First-principles data

amorphous In-Zn oxide (In:Zn = 1:1), Zn atom (neighbours O at 1.93, 1.97 and 2.00 Å; H at 1.68 Å; nearest metal Zn at 2.77 Å; 1.68 Å from the defect) at an O vacancy holding one H (charge +1; as H on metal; the missing O was bonded to 1 In and 2 Zn; nearest metals Zn at 1.7 Å, Zn at 1.9 Å, In at 2.2 Å, Zn at 3.3 Å and Zn at 3.5 Å) by HSE06 on r2SCAN geometries (remark: such values missed their lab check; a learned potential made the glass) => ⁶⁷Zn quadrupolar coupling constant C_Q 17.3 MHz, quadrupolar asymmetry parameter η<sub>Q</sub> 0.52
In on Hf's site near the interface of amorphous HfO2 on amorphous InGaZnO4, 0.4 Å into the amorphous HfO2 from interface 1, at a site bonded to 6 O, Fermi level at the VBM of amorphous InGaZnO4, against tetragonal In and hcp Hf by HSE06 (remark: one site in one model; includes a wider rearrangement of the stack; not converged with the cell's size; a hybrid's energy for a metal is a doubtful reference; not checked against measurements) => E<sub>f</sub> (q = +1) 5.69 eV
B-Nb<sub>2</sub>O<sub>5</sub> (C2/c, monoclinic), substitutional Cu impurity at the Nb site (Cu<sub>Nb</sub>) by r2SCAN => Bader charge on Cu for defect charge state q = +1 1.36 e, Bader charge on Cu for defect charge state q = -2 1.56 e, Bader charge on Cu for defect charge state q = -3 1.36 e, Bader charge on Cu for defect charge state q = -4 1.08 e
substitutional Si on the Se site in freestanding 1T-ZrSe<sub>2</sub> monolayer by HSE06 (remark: a further charge may be stable; a charge is only barely stable) => most stable charge state for E<sub>F</sub> at midgap 2 e, upper end of the range of stable charges 2 e, lowest thermodynamically stable charge state -2 e
a single Mo adatom on Al(111) with Ge in a quarter of its top layer by r2SCAN+rVV10 (remark: not checked against measurements; the adatom is metastable, as it's lower once it enters or rearranges the surface; functionals disagree on its spin; the added element's arrangement is assumed) => lowest-barrier direction's hop activation energy 0.323 eV, adatom–surface atom exchange barrier, E<sub>ex</sub> 0.054 eV
substitutional Ti on the Al sublattice at the Al<sub>3</sub>Sc(111)/bilayer graphene coincidence interface, one solute atom per 0.87 nm², matched at 3:16 surface cells, rotated by 30°, graphene strained by 1.8% and 1.8% by RPBE+D4 (remark: the same calculation in r2SCAN missed its lab check; an idealized interface, with no sites tried inside the graphene) => change in Griffith work of interfacial separation per solute atom (Rice-Wang, negative if embrittling), solute on the Al<sub>3</sub>Sc fracture surface 0.02 eV
reaction HfH(NH2)CpCl* → Hf(NH2)CpCl* + H* on Hf/N-terminated HfN(100) by optB88-vdW//rev-vdW-DF2 (remark: this method puts whole depositions too far uphill) => energy change of the surface reaction, each species adsorbed on its own 0.72 eV
amorphous ternary oxide containing indium and zinc in a mole ratio of 5 to 1, O atom (bonded to 4 In; 3.61 Å from the defect) at an O vacancy holding two H (charge +2; as one H on metal and a hydroxyl; the missing O was bonded to 3 In; nearest metals In at 2.0 Å, In at 2.3 Å, In at 2.7 Å, Zn at 2.8 Å and In at 3.5 Å) by r2SCAN (remark: such values missed their lab check; a learned potential made the glass; the sign means little, as η is near 1) => oxygen-17 quadrupolar coupling C_Q 3.01 MHz, quadrupolar asymmetry parameter η<sub>Q</sub> 0.94
wurtzite AlN (P6<sub>3</sub>mc, hexagonal), substitutional B impurity at the Al site neighboring a substitutional B impurity at the Al site (B<sub>Al</sub>–B<sub>Al</sub>), charge +1, spin 1/2, about C1 symmetry, nucleus: Al with 4 N at 1.87 to 1.94 Å, 1.94 Å from the atom with the most spin by HSE06 => e²qQ/h of ²⁷Al 5.52 MHz, electric field gradient asymmetry parameter 0.53, spin density integrated over the atom's Voronoi cell 0.000 electrons, s-projected spin magnetization within the atom's PAW sphere -0.003 electrons, PAW-sphere p spin population of the atom -0.005 electrons, d-orbital spin population in the atom's PAW sphere 0.004 electrons
amorphous 2:3:1 indium-gallium-zinc oxide, O atom (neighbours Ga at 1.82 Å (which has 4 O), Ga at 1.91 Å (5 O), In at 2.17 Å (6 O)), defect-free, melt-quenched sample 6 by r2SCAN (remark: not checked against measurements; a learned potential made the glass) => initial-state O 1s core-level shift (CLS) from the mean O binding energy in the defect-free film -0.58 eV
amorphous In<sub>2</sub>O<sub>3</sub>, In atom (neighbours O at 2.10, 2.14, 2.18, 2.27, 2.32 and 2.39 Å; nearest metal In at 3.15 Å; 2.4 Å from the defect) at interstitial H (charge +1; as a hydroxyl; nearest metals In at 2.4 Å, In at 2.7 Å, In at 2.8 Å, In at 2.9 Å and In at 3.7 Å) by HSE06 ΔSCF on r2SCAN geometries (remark: not checked against measurements; a learned potential made the glass; without the cell's charged background, about 0.2 eV higher per unit of positive charge) => In 3d binding energy relative to the average for indium in the defect-free film 0.63 eV
amorphous SiO<sub>2</sub> surface model (OH coverage = 4.1 nm⁻²), band of the torsion of OH bonded to Si (mixed with the motion of the slab's own bonds; the lower in wavenumber of 2 such; one mode per cell) at the reacting site after the step O-H* + SiMe3(NC4H8) → O-SiMe2(NC4H8)* + CH4, in-plane cell area of 1.5 nm² by r2SCAN+rVV10 (remark: such values missed their lab check in r2SCAN+rVV10; one small patch, and a learned potential made the glass; the product may have lower forms; less sure, as it couples to atoms that were held) => harmonic normal-mode frequency 799 cm-1
oxidation of the Si–Ge linkage in the SiGe model compound Si(OH)<sub>3</sub>–Ge(GeH<sub>3</sub>)<sub>3</sub> with AcOOH in H2O, multistep oxidation in 1 M etchant with 3 extra explicit solvent waters by r2SCAN-D4/SMD//B3LYP-D4 (remark: this method missed its lab check; in ωB97M-V/SMD it lies below a neighboring minimum, so is no barrier from that side) => ΔG of TS2 vs. separated reactants (H transfer, 25 °C) 39.4 kJ mol⁻¹
amorphous InGaZnO<sub>4</sub> surface model (OH coverage = 6.9 nm⁻²), band of the symmetric C-H stretch of CH3 bonded to Ga (2 modes per cell) at the reacting site before the step O-GaMe2* + H2O → O-GaMe(OH)* + CH4 (earlier: GaMe3 binds at O-H and loses Me as CH4), in-plane cell area of 1.2 nm² by rev-vdW-DF2 (remark: such values missed their lab check in r2SCAN+rVV10; one small patch, and a learned potential made the glass) => intensity-weighted ⟨ν̃_harm⟩ 2936 cm-1
interstitial H in amorphous In-Ga-Mg oxide (In:Ga:Mg = 1:1:1), 154-atom sample no. 6 by HSE06 (relaxed in HSE06) (remark: a learned potential made the glass; the activation energy is too high, to judge by measurements on In-Ga-Zn oxides) => long-range E<sub>m</sub> from the lowest-energy site in the +1 charge state 1.31 eV
hydrogen abstraction from H<sub>2</sub>O<sub>2</sub>* by acac*, yielding OOH* and Hacac*, on Pt(111), Hacac: acetylacetone (enol), acac: acetylacetonate by RPBE//rev-vdW-DF2 (remark: a lower minimum lies just before the saddle; the top lies below the separated reactants or products) => activation barrier with respect to the separately adsorbed reactants 0.09 eV
bare (0001) surface of θ-TaN ending in an Ta layer, ordered monolayer of the phosphonic acid C4H11O3P (R-PO(OH)2 → RPO3H* + ½ H2, R = butyl), molecules packed at 3.36 per nm², 1 to a cell by BEEF-vdW on rev-vdW-DF2 geometries (remark: not checked against measurements; the uncoated surface has a lower, rebuilt form; a packing that reacted further is lower, so the layer may not last) => per-molecule reaction energy ΔE<sub>r</sub> (from the uncoated surface and gaseous reactant, ΔE<sub>r</sub> < 0 favorable) -2.62 eV
amorphous ternary oxide containing indium and gallium in a mole ratio of 1 to 1, O atom (bonded to 4 In at 2.07 to 2.38 Å), defect-free, melt-quenched sample 5 by HSE06 on r2SCAN geometries (remark: such values missed their lab check; a learned potential made the glass) => oxygen-17 quadrupolar coupling C_Q -2.30 MHz
Mo(110)-(2×1) with 0.5 ML of O in threefold hollow sites, Cl atom (bonded to Mo; one of 3 alike) of intact adsorbed MoOCl4, coverage = 0.89/nm2 by PBEsol ΔSCF on r2SCAN+rVV10 geometries (remark: not checked against measurements; partly dissociated, with a bond stretched by over 18%; at best metastable, as a reacted form is lower) => Cl 2p3/2 binding energy shift relative to Cl bonded to Mo in gas-phase MoOCl<sub>4</sub> (work function of the adsorbate-free surface added) -2.85 eV
P atom dissolved interstitially in amorphous TiSi, initially placed in the largest voids and relaxed, averaged over sites by RPBE on r2SCAN geometries (remark: the same calculation in r2SCAN missed its lab check; a learned potential made the glass; other atoms move most in some hops; single hops understate the barrier to diffusion) => lowest hopping barrier (single jump) 0.73 eV, saddle-point energy of the lowest-barrier hop relative to bulk P 0.44 eV
rutile TiO<sub>2</sub>, substitutional Au impurity at the Ti site (Au<sub>Ti</sub>), m = 1 μB (q = 0) and 0 μB (q = -1), metastable geometry for q = 0 and -1 by DD-r2SCAN (remark: one charge is never the lowest (negative U); depends on the cell's size; the host also self-traps holes; a lower state was found; such barriers missed their lab check, and real ones can be far lower) => classical barrier to hole trapping by the defect in charge state -1, from configuration-coordinate curves 0.08 eV, Marcus barrier height for hole trapping at the defect with charge -1 0.06 eV
reaction WH2Cp2(g) + 1/4 CH3CH(CH3)OH(g) → W(s) + 7/2 CH3CCH(g) + 1/4 CO(g) by CCSD(T) with measured sublimation enthalpies => ΔH<sub>r</sub> at 298 K 4.38 eV
HfZrO4 (Pc), La on Zr's site, net spin 3 μB at charge +2 and 2 μB at charge +1 by DD-r2SCAN (remark: the same atoms are lower as another defect; the spin is unsure; the host also self-traps holes; from an extrapolated curve; such barriers missed their lab check, and real ones can be far lower) => classical barrier to hole trapping by the defect in charge state +1, from configuration-coordinate curves 0.03 eV, Marcus barrier height for hole trapping at the defect with charge +1 0.04 eV
a shorted capacitor of polar (Pca21) Hf0.5Zr0.5O2 (111) between Pt(111) electrodes, 6 cation planes thick, ordered alloy, fcc Pt strained to fit the film, abrupt single-domain model, polarization counted from cubic fluorite, with 1/2 N added for each outermost cation at its top interface by RPBE on r2SCAN+rVV10 geometries (remark: not checked against measurements; an electrode reconstructed; such voltages were far off in lab checks, mostly with the wrong sign) => built-in voltage V<sub>bi</sub> (top minus bottom electron barrier, D = 0) 0.09 V
α-Al2O3 (R-3c), N on O's site next to N on O's site, charge +1, C1 symmetry, atom: one of the defect's two N, with 1 N and 3 Al as neighbours by r2SCAN => Einstein wavenumber ν̃_E in the stiffest direction with the remaining atoms held fixed 732 cm-1, middle principal Einstein frequency of the atom with the rest of the lattice held fixed 636 cm-1, ν̃_E (softest axis, all other atoms fixed) 595 cm-1
Pt<sub>2</sub>Si (I4/mmm, tetragonal), freestanding 0.77-nm-diameter nanowire oriented along the [001] direction, 18-atom Pt<sub>12</sub>Si<sub>6</sub> repeat unit, axial transport at 300 K by r2SCAN (remark: not checked against measurements; magnetic here, unlike the bulk, perhaps spuriously; another spin state competes; very sensitive to the Fermi level) => conductance in the ballistic limit 3.48 G₀, ballistic conductance per unit cross-sectional area 0.577 ×10¹⁵ S/m², ratio of ballistic conductance per cross-sectional area to that of the bulk 0.581, σ/σ<sub>bulk</sub> in the constant relaxation time approximation with τ = τ<sub>bulk</sub> 0.129, majority-spin ballistic conductance fraction G<sub>maj</sub>/(G<sub>maj</sub> + G<sub>min</sub>) 41 %
α-CaF<sub>2</sub>, substitutional Na impurity at the Ca site neighboring H in an interstitial position (Na<sub>Ca</sub>–H<sub>i</sub>), defect charge 0, point group C2v by RPBE at r2SCAN's lattice => average distance between the defect H atom and 2 neighboring F atoms 1.137 angstrom, H···F distance from the defect H atom to the nearest acceptor it points toward 1.136 angstrom, bond length r(Na–H) in the defect centre 2.166 angstrom
β-Si<sub>3</sub>N<sub>4</sub>(0001) surface terminated with 6.0 NH<sub>2</sub> and 6.0 NH per nm², band of the N-H stretch of weakly hydrogen-bonded NH2 bonded to Hf and Si (the lower in wavenumber of 2 such; one mode per cell) at the reacting site after the step N-H* + HfI4 → N-HfI3* + HI, in-plane cell area of 1.5 nm² by rev-vdW-DF2 (remark: the product may have lower forms) => average bond length for the stretching mode 1.038 angstrom
vapor-phase conversion of Mo(C<sub>6</sub>H<sub>6</sub>)(CO)<sub>2</sub> into MoH(C<sub>6</sub>H<sub>6</sub>)Cl(CO)<sub>2</sub> via HCl oxidative addition by transition-state theory with Eckart tunneling on r2SCAN-D4//ωB97X-D3(BJ) (remark: the same calculation in ωB97M-V missed its lab check on rates; in ωB97M-V at 300 °C it's limited by collisions, so only an upper bound; part of the path wasn't followed, so the barrier may be higher; overstated, as the saddle lies below the reactants; may be far slower at low pressure) => base-10 logarithm of the limiting high-pressure rate constant k<sub>∞</sub> in cm³ molecule⁻¹ s⁻¹ at 100 °C -9.4, base-10 logarithm of the limiting high-pressure rate constant k<sub>∞</sub> in cm³ molecule⁻¹ s⁻¹ at 200 °C -9.4, base-10 logarithm of the limiting high-pressure rate constant k<sub>∞</sub> in cm³ molecule⁻¹ s⁻¹ at 300 °C -9.3, base-10 logarithm of the limiting high-pressure rate constant k<sub>∞</sub> in cm³ molecule⁻¹ s⁻¹ at 400 °C -9.3
metathesis reaction Nb(CH<sub>3</sub>)<sub>3</sub>Cl<sub>2</sub> + BH<sub>3</sub> → NbH(CH<sub>3</sub>)<sub>2</sub>Cl<sub>2</sub> + BH<sub>2</sub>CH<sub>3</sub> in the gas phase by transition-state theory with Eckart tunneling on PW6B95-D3(BJ)//ωB97X-D3(BJ) (remark: not checked against measurements; part of the path wasn't followed, so the barrier may be higher) => base-10 logarithm of the limiting high-pressure rate constant k<sub>∞</sub> in cm³ molecule⁻¹ s⁻¹ at 100 °C -16.1, base-10 logarithm of the limiting high-pressure rate constant k<sub>∞</sub> in cm³ molecule⁻¹ s⁻¹ at 200 °C -15.4, base-10 logarithm of the limiting high-pressure rate constant k<sub>∞</sub> in cm³ molecule⁻¹ s⁻¹ at 300 °C -14.9, base-10 logarithm of the limiting high-pressure rate constant k<sub>∞</sub> in cm³ molecule⁻¹ s⁻¹ at 400 °C -14.5
a single Ni adatom at a B step (with a triangular microfacet) of Zr(0001) by transition-state theory on r2SCAN+rVV10 with PBEsol's prefactor (remark: this method missed its lab check on barriers; the adatom is metastable, as it's lower once it enters or rearranges the surface; the slab's magnetism may be an artefact) => hop frequency per pathway along the bottom of the step at 25 °C 1.8e+10 s⁻¹, hop frequency per pathway along the bottom of the step at 100 °C 4.6e+10 s⁻¹
gas-phase ligand exchange Hf(N(CH3)2)3Cp + AlH3 → HfH(N(CH3)2)3 + AlH2Cp by PBE0-D3(BJ)//ωB97X-D3(BJ) (remark: not checked against measurements) => ΔH<sub>rxn</sub> at 298 K 78.4 kJ mol⁻¹